{"compound": "hexagonal close-packed Rb", "method": "GGA-PBEsol", "computed electronic band gap [eV]": 0.00, "measured": "Rb (phase not stated): band gap = 0 eV (a metal, no gap)"}
{"compound": "ZrBeSi", "space_group": "P63/mmc", "system": "+1.5% biaxial strain in the (10-10) plane, other dimensions held", "method": "GGA-PBEsol", "computed electronic band gap [eV]": 0.00}